Relaxed structures from a DFT study of an O vacancy near the interface of SiO2 on GaN(1-100)

They can include metastable forms and reference structures, such as a clean host or a free molecule. Learned potentials proposed many of the starting structures, and made any amorphous part.

A periodic cell (Ga80H4N80O69Si35, charge +1, net moment 1 μB), relaxed in r2SCAN:
268
Lattice="12.7344 0 0 0 10.3688 0 -0.7418 0.9081 25.2844" pbc="T T T"
N 10.894 4.702 0.436
Ga 10.906 2.728 0.606
N 4.57 4.833 0.614
Ga 1.395 8.035 0.604
N 1.465 10.025 0.605
Ga 1.407 2.787 0.692
N 7.713 4.606 0.71
N 1.395 4.74 0.675
Ga 10.932 7.935 0.663
Ga 7.742 8.01 0.698
N 10.852 9.888 0.651
Ga 4.594 2.875 0.8
Ga 4.551 8.053 0.803
N 4.623 10.006 0.832
N 7.698 9.979 0.911
Ga 7.733 2.693 0.952
Ga 12.523 0.231 1.499
Ga 12.485 5.418 1.48
N 12.514 2.18 1.582
Ga 9.337 5.358 1.558
Ga 2.971 5.471 1.593
N 9.344 7.305 1.638
N 12.552 7.37 1.593
Ga 9.347 0.205 1.73
Ga 2.988 0.273 1.697
N 9.406 2.149 1.735
N 2.985 2.224 1.69
Ga 6.165 5.418 1.651
N 2.922 7.412 1.675
N 6.16 7.361 1.687
Ga 6.148 0.259 1.842
N 6.111 2.198 1.838
Ga 12.516 2.812 3.42
N 2.979 4.799 3.438
N 9.352 4.763 3.43
N 12.511 4.775 3.359
Ga 12.538 7.997 3.427
N 12.533 9.961 3.382
Ga 2.974 2.844 3.507
Ga 9.376 2.811 3.528
N 6.156 4.791 3.498
Ga 2.948 8.014 3.502
Ga 6.163 7.989 3.523
Ga 9.355 7.961 3.471
N 9.356 9.918 3.534
N 2.974 9.971 3.508
Ga 6.153 2.842 3.611
N 6.154 9.937 3.618
Ga 1.36 5.417 4.34
Ga 10.951 5.408 4.35
Ga 1.36 0.238 4.373
Ga 10.968 0.212 4.383
N 1.363 2.194 4.387
N 10.967 2.168 4.42
Ga 4.554 5.431 4.404
Ga 7.771 5.41 4.393
N 1.363 7.368 4.417
N 4.546 7.376 4.432
N 7.766 7.354 4.428
N 10.963 7.357 4.395
Ga 4.548 0.236 4.465
Ga 7.774 0.216 4.458
N 4.543 2.19 4.469
N 7.779 2.175 4.457
Ga 1.373 2.822 6.22
Ga 10.948 2.815 6.24
N 1.375 4.778 6.198
N 4.571 4.782 6.25
N 7.769 4.77 6.241
N 10.945 4.771 6.209
Ga 1.381 8.005 6.246
Ga 10.963 7.994 6.232
N 10.957 9.948 6.233
N 1.379 9.96 6.221
Ga 4.564 2.828 6.28
Ga 7.774 2.816 6.276
Ga 4.558 8.004 6.268
Ga 7.766 7.996 6.258
N 7.768 9.946 6.288
N 4.561 9.954 6.289
Ga -0.206 5.411 7.143
Ga 2.961 5.418 7.138
N -0.206 2.177 7.163
N 2.959 2.182 7.156
N 6.174 2.18 7.183
N 9.365 2.176 7.196
Ga 6.177 5.411 7.158
Ga 9.364 5.404 7.154
N -0.189 7.362 7.204
N 2.962 7.37 7.207
N 6.16 7.362 7.179
N 9.373 7.356 7.163
Ga -0.197 10.592 7.154
Ga 2.96 10.597 7.164
Ga 6.165 10.592 7.176
Ga 9.371 10.589 7.162
Ga -0.212 2.819 8.981
Ga 2.974 2.823 8.97
Ga 6.182 2.821 9.005
Ga 9.352 2.814 9.028
N -0.207 4.775 8.996
N 2.968 4.781 8.979
N 6.189 4.776 9.01
N 9.363 4.764 9.008
Ga -0.166 8.002 9.041
Ga 2.972 8.012 9.05
Ga 6.159 8 9.008
Ga 9.377 7.997 8.982
N -0.194 9.949 8.995
N 6.17 9.95 9.014
N 2.974 9.956 9.002
N 9.363 9.951 9.006
N 1.38 2.165 9.868
N 4.578 2.171 9.879
Ga 1.383 5.438 9.904
Ga 4.572 5.424 9.877
Ga 7.785 5.383 9.95
Ga 10.944 5.386 9.943
N 7.781 7.339 9.882
N 10.968 7.342 9.941
Ga 1.392 10.572 9.925
Ga 4.567 10.582 9.916
Ga 7.762 10.604 9.907
Ga 10.957 10.594 9.903
N 7.757 2.19 9.983
N 10.944 2.18 9.952
N 4.565 7.375 9.982
N 1.41 7.384 10.077
Ga 1.392 2.861 11.638
Ga 4.567 2.833 11.671
N 1.374 4.826 11.724
N 4.576 4.791 11.686
Ga 7.773 8.017 11.655
Ga 10.968 7.998 11.729
N 4.552 9.948 11.747
N 10.967 9.936 11.731
N 7.76 9.958 11.733
Ga 7.73 2.799 11.842
Ga 10.952 2.814 11.782
N 7.811 4.746 11.835
N 10.925 4.762 11.808
Ga 4.592 8.013 11.83
N 1.398 9.921 11.757
Ga 1.449 8.004 11.978
N 2.961 2.222 12.527
N -0.15 2.137 12.625
N 6.261 7.317 12.629
N 9.361 7.372 12.636
N 6.101 2.126 12.747
N 9.359 2.106 12.692
Ga 3 5.398 12.658
Ga 6.156 5.357 12.662
Ga 6.144 10.535 12.693
Ga 9.367 10.537 12.651
Ga -0.178 10.554 12.663
Ga 2.973 10.613 12.719
Ga -0.2 5.332 12.751
Ga 9.379 5.398 12.808
N -0.251 7.302 12.907
N 3.105 7.373 13.069
H 9.4 2.381 13.676
Si 2.902 2.856 14.173
O 2.901 4.445 14.17
O 5.982 4.405 14.199
Si 9.258 8.046 14.243
O 6.162 9.526 14.221
H 2.843 10.283 14.191
Si 0.049 2.747 14.259
Si 5.755 2.831 14.349
O -0.171 4.331 14.266
Si 6.371 7.944 14.275
O -0.24 9.63 14.279
O 9.384 9.64 14.263
Si 12.095 8.109 14.416
O 9.67 5.389 14.651
O 1.518 2.286 14.792
O 4.274 2.333 14.832
Si 3.602 7.522 14.842
O 7.846 7.556 14.893
O 5.174 7.08 14.953
O 11.655 1.93 15.08
O 6.664 2.168 15.471
O 3.68 8.957 15.632
O 2.667 6.554 15.736
O 12.258 7.382 15.819
Si 9.473 4.827 16.17
O 8.014 4.175 16.31
Si 11.412 2.348 16.625
O 10.492 3.651 16.587
Si 7.36 2.787 16.786
O 8.333 1.558 17.094
Si 3.836 9.182 17.248
O 0.101 2.744 17.265
O 9.64 5.955 17.313
Si 2.605 6.462 17.375
Si -0.115 7.669 17.413
O 10.812 1.106 17.465
O 0.376 9.201 17.468
O 2.749 10.328 17.618
O 1.045 6.61 17.787
O 3.477 7.726 17.887
O 3.219 5.125 18.022
O 5.236 9.597 17.964
O 6.486 3.143 18.079
Si 9.369 1.104 18.211
O 11.361 7.488 18.38
Si 1.395 9.996 18.447
Si 10.045 6.608 18.738
Si 0.432 2.505 18.832
O 9.003 10.025 18.751
O 0.753 0.947 19.07
O 4.213 2.943 19.193
O 1.657 3.413 19.227
O 8.808 7.517 19.218
Si 3.09 4.083 19.269
O 9.371 2.233 19.371
Si 5.777 2.667 19.448
Si 5.571 9.925 19.548
O 1.779 8.979 19.621
O 6.015 1.099 19.682
O 11.909 2.964 19.713
Si 8.488 8.962 19.853
O 10.418 5.633 19.986
O 6.877 9.085 20.051
Si 10.59 2.399 20.436
O 4.229 9.693 20.451
O 6.351 3.448 20.749
O 3.196 4.765 20.715
Si 2.88 8.826 20.788
O 10.925 0.916 20.942
O 3.379 7.314 20.869
O 8.176 5.31 21.203
O 5.527 5.89 21.217
O 9.38 9.165 21.204
Si 9.772 5.073 21.377
O 10.113 3.494 21.512
Si 3.924 5.957 21.486
Si 6.685 4.805 21.562
O 12.028 8.98 21.779
Si 10.7 9.928 21.791
O 2.024 9.166 22.101
O 10.372 5.755 22.746
Si 0.559 9.291 22.786
O 3.5 5.835 23.058
O 0.304 10.877 23.118
O 6.658 4.677 23.182
O 10.524 10.441 23.304
O 2.628 0.875 23.847
O 8.211 11.044 23.83
O 8.272 6.582 23.947
O 5.429 11.068 23.893
Si 9.878 6.464 24.128
O 5.634 6.834 24.147
O 0.549 8.426 24.148
Si 9.742 1.04 24.293
Si 1.095 1.282 24.264
Si 6.892 5.851 24.264
O 10.087 2.605 24.374
O 0.793 2.847 24.372
Si 4.038 6.632 24.351
O 10.429 7.932 24.378
Si 4.029 1.295 24.503
O 4.071 2.891 24.543
O 3.468 8.109 24.513
H 7.069 8.722 24.476
Si 6.86 1.169 24.552
O 6.955 2.742 24.671
H 0.683 5.985 24.993

A periodic cell (Ga80H4N80O69Si35, charge +2), relaxed in r2SCAN:
268
Lattice="12.7344 0 0 0 10.3688 0 -0.7418 0.9081 25.2844" pbc="T T T"
N 10.886 4.718 0.456
Ga 10.896 2.742 0.614
N 4.563 4.836 0.608
Ga 1.386 8.041 0.597
N 1.455 10.03 0.6
Ga 1.396 2.792 0.683
N 7.708 4.609 0.713
N 1.383 4.745 0.67
Ga 7.733 8.015 0.698
Ga 10.924 7.951 0.674
N 10.845 9.901 0.658
Ga 4.585 2.878 0.792
Ga 4.544 8.058 0.801
N 4.617 10.009 0.833
Ga 7.724 2.695 0.945
N 7.692 9.983 0.913
Ga 12.517 0.237 1.495
Ga 12.479 5.427 1.482
N 12.506 2.186 1.581
Ga 6.156 5.42 1.643
Ga 9.326 5.365 1.563
Ga 2.962 5.474 1.578
N 9.334 7.312 1.644
N 12.546 7.377 1.598
Ga 9.338 0.211 1.731
Ga 2.98 0.275 1.688
N 2.976 2.226 1.682
N 9.395 2.154 1.739
N 2.912 7.414 1.671
N 6.152 7.363 1.688
Ga 6.141 0.261 1.839
N 6.102 2.2 1.834
Ga 12.505 2.813 3.414
N 2.964 4.799 3.428
N 9.338 4.764 3.436
N 12.499 4.776 3.361
Ga 12.528 8 3.426
N 12.521 9.963 3.384
Ga 2.961 2.843 3.494
Ga 9.362 2.812 3.526
N 6.142 4.791 3.494
Ga 2.934 8.014 3.494
Ga 6.15 7.988 3.518
Ga 9.341 7.963 3.472
N 9.343 9.919 3.539
N 2.96 9.97 3.504
Ga 6.139 2.842 3.603
N 6.143 9.936 3.619
Ga 1.349 5.416 4.328
Ga 10.939 5.408 4.342
Ga 1.347 0.237 4.365
Ga 10.957 0.211 4.378
N 1.352 2.191 4.382
N 10.955 2.166 4.419
Ga 4.535 5.43 4.388
Ga 7.755 5.409 4.383
N 1.35 7.366 4.42
N 4.531 7.374 4.429
N 7.752 7.352 4.431
N 10.951 7.356 4.399
Ga 4.533 0.233 4.453
Ga 7.761 0.213 4.454
N 4.529 2.186 4.462
N 7.764 2.171 4.457
Ga 1.359 2.817 6.207
Ga 10.934 2.809 6.231
N 1.361 4.772 6.191
N 4.545 4.776 6.237
N 7.749 4.763 6.238
N 10.93 4.764 6.207
Ga 1.365 8 6.243
Ga 10.948 7.989 6.229
N 10.941 9.942 6.237
N 1.363 9.955 6.221
Ga 4.542 2.823 6.265
Ga 7.755 2.81 6.266
Ga 4.536 7.999 6.259
Ga 7.747 7.989 6.254
N 4.542 9.948 6.285
N 7.752 9.939 6.293
Ga 2.941 5.414 7.128
Ga 6.146 5.406 7.127
Ga 9.347 5.396 7.13
Ga 12.519 5.407 7.122
Ga 12.523 10.584 7.144
N 2.942 2.176 7.152
N 6.153 2.169 7.173
N 9.348 2.166 7.194
N 12.513 2.167 7.158
N 9.356 7.347 7.168
N -0.207 7.357 7.212
N 2.943 7.365 7.21
N 6.139 7.355 7.178
Ga 2.943 10.592 7.154
Ga 6.144 10.584 7.16
Ga 9.356 10.581 7.152
Ga -0.22 2.807 8.964
Ga 2.951 2.819 8.959
Ga 6.147 2.806 8.984
Ga 9.333 2.797 9.014
N -0.213 4.763 8.979
N 2.941 4.775 8.976
N 6.142 4.759 8.982
N 9.341 4.751 9.001
Ga -0.181 7.989 9.048
Ga 2.945 8.005 9.048
Ga 6.126 7.987 9
Ga 9.359 7.98 8.981
N -0.206 9.937 9.001
N 6.142 9.936 9.012
N 9.348 9.935 9.017
N 2.955 9.95 8.996
N 1.361 2.163 9.87
N 4.555 2.164 9.878
N 10.927 2.152 9.943
Ga 1.366 5.438 9.904
Ga 4.538 5.419 9.867
Ga 7.729 5.379 9.865
Ga 10.948 5.388 9.878
N 7.753 7.33 9.883
Ga 1.383 10.569 9.922
Ga 4.539 10.576 9.91
Ga 7.728 10.579 9.866
Ga 10.956 10.57 9.881
N 7.732 2.157 9.967
N 10.943 7.338 9.966
N 4.539 7.368 9.985
N 1.387 7.38 10.091
Ga 1.377 2.868 11.634
Ga 4.528 2.833 11.664
N 1.344 4.832 11.73
N 4.539 4.79 11.681
Ga 7.751 7.968 11.671
N 1.39 9.921 11.744
N 4.532 9.941 11.742
Ga 7.656 2.768 11.805
Ga 10.979 2.793 11.753
N 7.712 4.699 11.756
N 10.957 4.728 11.758
Ga 10.949 7.942 11.785
Ga 4.55 8.006 11.828
N 7.74 9.92 11.757
N 10.954 9.898 11.783
Ga 1.404 8.005 12.006
Ga 9.332 5.326 12.444
Ga 9.348 10.607 12.398
N 2.936 2.225 12.531
N -0.164 2.128 12.622
N 9.3 7.229 12.625
N 6.233 7.316 12.635
N 6.069 2.115 12.745
N 9.332 2.123 12.659
Ga 2.968 5.412 12.662
Ga 6.097 5.363 12.658
Ga -0.147 10.549 12.698
Ga 6.092 10.534 12.7
Ga 2.951 10.612 12.721
Ga -0.2 5.379 12.774
N -0.293 7.338 12.949
N 3.078 7.378 13.08
H 9.375 2.338 13.658
Si 2.879 2.867 14.174
O 5.995 4.397 14.188
O 2.879 4.456 14.17
O 6.178 9.548 14.229
H 2.86 10.296 14.197
Si 0.018 2.753 14.253
O -0.258 4.33 14.25
Si 6.343 7.96 14.274
O -0.074 9.669 14.295
Si 5.735 2.829 14.351
Si 9.272 7.267 14.376
Si 12.084 8.202 14.508
O 10.432 8.32 14.72
O 1.488 2.309 14.785
O 4.253 2.347 14.832
O 9.616 5.691 14.8
O 5.158 7.09 14.947
Si 3.582 7.532 14.864
O 7.803 7.603 14.917
O 11.629 1.936 15.084
O 6.647 2.159 15.469
O 3.686 8.974 15.633
O 2.692 6.55 15.773
O -0.201 7.374 15.801
O 8.032 4.158 16.21
Si 9.45 4.875 16.294
O 10.542 3.738 16.509
Si 11.428 2.396 16.627
Si 7.361 2.791 16.768
O 8.368 1.594 17.077
O 0.112 2.803 17.252
Si 3.857 9.215 17.253
Si 2.667 6.479 17.417
Si -0.025 7.659 17.41
O 10.82 1.174 17.477
O 9.522 5.922 17.479
O 0.381 9.216 17.51
O 2.759 10.352 17.608
O 1.126 6.63 17.886
O 3.538 7.755 17.897
O 3.307 5.142 18.032
O 5.255 9.65 17.96
O 6.524 3.186 18.068
Si 9.381 1.154 18.23
O 11.391 7.438 18.293
Si 1.413 10.028 18.455
Si 0.459 2.551 18.822
Si 10.087 6.649 18.822
O 9.008 10.082 18.771
O 0.771 0.992 19.05
O 4.249 2.945 19.188
O 1.693 3.453 19.199
Si 3.137 4.098 19.27
O 8.877 7.586 19.288
O 9.393 2.296 19.374
Si 5.815 2.695 19.445
Si 5.592 9.961 19.55
O 1.814 9.026 19.633
O 6.069 1.129 19.669
O 11.932 3.012 19.697
Si 8.504 9.027 19.891
O 10.491 5.694 20.064
O 6.89 9.113 20.056
Si 10.625 2.44 20.439
O 4.255 9.732 20.458
O 6.391 3.482 20.736
O 3.242 4.776 20.715
Si 2.912 8.85 20.796
O 10.961 0.953 20.93
O 3.419 7.338 20.851
O 8.217 5.331 21.214
O 5.563 5.919 21.222
O 9.377 9.252 21.243
Si 9.81 5.097 21.422
O 10.155 3.519 21.53
Si 3.957 5.982 21.48
Si 6.72 4.832 21.564
O 12.033 9.002 21.773
Si 10.726 9.978 21.802
O 2.045 9.157 22.11
O 10.396 5.761 22.797
Si 0.573 9.294 22.78
O 3.512 5.853 23.044
O 0.321 10.883 23.101
O 6.684 4.689 23.182
O 10.555 10.492 23.314
O 2.628 0.88 23.849
O 8.214 11.043 23.835
O 5.428 11.065 23.893
O 8.275 6.602 23.962
O 0.547 8.431 24.143
Si 9.879 6.485 24.155
O 5.636 6.84 24.153
Si 9.738 1.061 24.301
Si 1.094 1.289 24.257
Si 6.897 5.862 24.269
Si 4.038 6.64 24.346
O 10.068 2.628 24.383
O 0.785 2.852 24.367
O 10.428 7.955 24.392
Si 4.029 1.297 24.501
O 4.074 2.893 24.539
O 3.467 8.116 24.513
H 7.063 8.73 24.477
Si 6.859 1.168 24.55
O 6.95 2.742 24.667
H 0.666 5.99 24.987

A periodic cell (Ga80H4N80O69Si35, charge +2), relaxed in HSE06:
268
Lattice="12.7344 0 0 0 10.3688 0 -0.7418 0.9081 25.2844" pbc="T T T"
N 10.884 4.712 0.469
Ga 10.893 2.735 0.623
N 4.561 4.829 0.619
Ga 1.383 8.04 0.603
N 1.452 10.03 0.611
Ga 1.394 2.789 0.694
N 7.707 4.605 0.722
N 1.381 4.741 0.681
Ga 10.921 7.946 0.686
Ga 7.729 8.013 0.71
N 10.842 9.897 0.669
Ga 4.582 2.87 0.8
Ga 4.542 8.05 0.807
N 4.613 10.003 0.84
Ga 7.721 2.689 0.947
N 7.688 9.981 0.922
Ga 12.513 0.235 1.504
Ga 12.477 5.424 1.49
N 12.503 2.183 1.59
Ga 6.154 5.416 1.648
Ga 9.323 5.361 1.57
Ga 2.96 5.471 1.585
N 12.545 7.375 1.605
Ga 9.334 0.208 1.736
Ga 2.978 0.272 1.693
N 2.973 2.222 1.69
N 9.39 2.151 1.744
N 9.331 7.309 1.651
N 2.909 7.411 1.676
N 6.148 7.358 1.696
Ga 6.136 0.259 1.843
N 6.101 2.197 1.84
Ga 12.503 2.811 3.421
N 2.963 4.797 3.434
N 9.337 4.762 3.442
N 12.498 4.774 3.369
Ga 12.527 7.998 3.432
N 12.519 9.961 3.391
Ga 2.96 2.841 3.5
Ga 9.359 2.81 3.53
N 6.141 4.789 3.499
Ga 2.932 8.011 3.498
Ga 6.148 7.985 3.524
Ga 9.34 7.961 3.478
N 9.342 9.918 3.544
N 2.958 9.968 3.509
Ga 6.138 2.839 3.607
N 6.141 9.934 3.623
Ga 1.349 5.414 4.333
Ga 10.938 5.406 4.346
Ga 1.347 0.235 4.369
Ga 10.954 0.209 4.382
N 1.351 2.19 4.387
N 10.952 2.165 4.423
Ga 4.535 5.427 4.391
Ga 7.754 5.406 4.388
N 1.35 7.365 4.424
N 4.529 7.372 4.434
N 7.751 7.35 4.435
N 10.95 7.355 4.403
Ga 4.532 0.23 4.457
Ga 7.759 0.211 4.457
N 4.528 2.185 4.466
N 7.763 2.17 4.461
Ga 1.359 2.816 6.211
Ga 10.934 2.808 6.234
N 1.361 4.771 6.195
N 4.545 4.775 6.241
N 7.749 4.763 6.242
N 10.931 4.764 6.211
Ga 1.365 7.999 6.246
Ga 10.948 7.988 6.232
N 10.941 9.941 6.241
N 1.363 9.954 6.224
Ga 4.542 2.822 6.268
Ga 7.755 2.809 6.269
Ga 4.535 7.998 6.262
Ga 7.747 7.988 6.257
N 4.542 9.947 6.287
N 7.752 9.939 6.296
Ga 2.942 5.414 7.13
Ga 6.145 5.405 7.129
Ga 9.347 5.396 7.133
Ga 12.52 5.407 7.124
Ga -0.211 10.583 7.146
N 2.943 2.176 7.155
N 6.153 2.169 7.175
N 9.348 2.166 7.196
N 12.513 2.167 7.16
N 9.356 7.347 7.17
N -0.207 7.357 7.214
N 2.943 7.365 7.212
N 6.139 7.355 7.179
Ga 2.943 10.591 7.156
Ga 6.143 10.583 7.161
Ga 9.356 10.58 7.154
Ga -0.218 2.808 8.965
Ga 2.953 2.819 8.961
Ga 6.148 2.807 8.985
Ga 9.334 2.798 9.014
N -0.211 4.764 8.98
N 2.943 4.776 8.977
N 6.143 4.76 8.982
N 9.343 4.752 9.003
Ga -0.18 7.99 9.049
Ga 2.946 8.006 9.049
Ga 6.127 7.987 9
Ga 9.361 7.981 8.983
N -0.204 9.938 9.001
N 6.143 9.937 9.012
N 9.349 9.937 9.019
N 2.957 9.951 8.997
N 1.363 2.165 9.871
N 4.557 2.166 9.88
N 10.929 2.154 9.943
Ga 1.368 5.439 9.904
Ga 4.539 5.42 9.866
Ga 7.729 5.38 9.862
Ga 10.951 5.389 9.877
N 7.755 7.332 9.884
Ga 1.385 10.57 9.921
Ga 4.541 10.578 9.909
Ga 7.728 10.58 9.864
Ga 10.959 10.571 9.879
N 7.733 2.159 9.966
N 10.944 7.34 9.968
N 4.541 7.369 9.985
N 1.388 7.382 10.091
Ga 1.38 2.87 11.635
Ga 4.532 2.836 11.665
N 1.348 4.834 11.729
N 4.543 4.792 11.68
Ga 7.753 7.972 11.67
N 1.392 9.922 11.743
N 4.536 9.943 11.739
Ga 7.659 2.772 11.802
Ga 10.982 2.796 11.752
N 7.716 4.702 11.752
N 10.958 4.732 11.758
Ga 10.951 7.946 11.787
Ga 4.554 8.008 11.827
N 7.744 9.924 11.754
N 10.954 9.902 11.78
Ga 1.406 8.007 12.004
Ga 9.333 5.335 12.432
Ga 9.35 10.614 12.385
N 2.94 2.227 12.528
N -0.162 2.131 12.621
N 9.301 7.231 12.625
N 6.237 7.319 12.632
N 6.075 2.118 12.744
N 9.335 2.126 12.652
Ga 2.973 5.411 12.66
Ga 6.1 5.365 12.653
Ga 6.095 10.537 12.695
Ga -0.146 10.552 12.694
Ga 2.954 10.614 12.716
Ga -0.196 5.381 12.769
N -0.29 7.341 12.945
N 3.083 7.379 13.075
H 9.379 2.334 13.65
Si 2.884 2.867 14.17
O -0.247 4.331 14.241
O 5.999 4.398 14.177
O 2.883 4.452 14.163
O 6.178 9.55 14.219
H 2.866 10.294 14.197
Si 0.026 2.757 14.25
Si 5.738 2.834 14.348
Si 6.346 7.968 14.267
O -0.081 9.669 14.285
Si 9.27 7.272 14.375
Si 12.084 8.204 14.503
O 10.435 8.318 14.712
O 1.494 2.313 14.781
O 4.259 2.35 14.823
O 9.595 5.702 14.812
O 5.165 7.094 14.937
Si 3.59 7.533 14.858
O 7.806 7.625 14.91
O 11.637 1.946 15.081
O 6.647 2.179 15.475
O 3.695 8.969 15.633
O 2.705 6.547 15.763
O -0.199 7.387 15.798
O 8.009 4.183 16.239
Si 9.433 4.886 16.302
O 10.518 3.74 16.479
Si 11.415 2.411 16.617
Si 7.34 2.812 16.783
O 8.345 1.62 17.102
O 0.086 2.825 17.26
Si 3.858 9.205 17.253
Si 2.671 6.472 17.403
Si -0.021 7.655 17.408
O 10.801 1.188 17.454
O 9.526 5.915 17.497
O 0.383 9.207 17.528
O 2.758 10.34 17.596
O 1.131 6.624 17.867
O 3.539 7.745 17.889
O 3.306 5.138 18.022
O 5.247 9.642 17.972
O 6.49 3.201 18.074
Si 9.376 1.17 18.231
O 11.4 7.423 18.291
Si 1.421 10.026 18.455
Si 0.456 2.554 18.818
Si 10.091 6.656 18.829
O 9.009 10.097 18.767
O 0.776 0.996 19.026
O 4.244 2.974 19.24
O 1.694 3.45 19.186
Si 3.124 4.117 19.276
O 8.887 7.606 19.281
O 9.412 2.301 19.38
Si 5.809 2.705 19.46
O 1.837 9.041 19.639
Si 5.591 9.969 19.554
O 6.057 1.139 19.661
O 11.947 3.009 19.716
Si 8.509 9.043 19.886
O 10.486 5.715 20.081
O 6.897 9.13 20.053
Si 10.634 2.447 20.45
O 4.264 9.752 20.474
O 6.413 3.472 20.748
O 3.189 4.827 20.706
Si 2.923 8.872 20.814
O 3.448 7.371 20.897
O 10.962 0.967 20.953
O 8.213 5.336 21.222
O 5.548 5.888 21.229
O 9.382 9.267 21.235
Si 9.805 5.106 21.431
O 10.158 3.532 21.529
Si 3.947 5.989 21.494
Si 6.722 4.825 21.575
O 12.031 9.015 21.782
Si 10.725 9.988 21.81
O 2.037 9.183 22.112
O 10.385 5.758 22.812
Si 0.57 9.306 22.788
O 3.512 5.842 23.057
O 0.311 10.889 23.118
O 6.697 4.692 23.192
O 10.54 10.486 23.323
O 2.621 0.88 23.865
O 8.207 11.037 23.852
O 5.421 11.058 23.906
O 8.275 6.607 23.986
O 0.551 8.441 24.146
Si 9.876 6.48 24.172
O 5.633 6.829 24.164
Si 9.73 1.054 24.314
Si 1.09 1.289 24.271
Si 6.899 5.862 24.281
O 10.059 2.618 24.397
O 0.783 2.849 24.38
Si 4.037 6.628 24.358
O 10.431 7.943 24.411
Si 4.024 1.291 24.512
O 3.467 8.1 24.527
H 7.047 8.73 24.481
Si 6.851 1.161 24.561
O 4.068 2.883 24.551
O 6.938 2.733 24.673
H 0.663 5.981 24.999
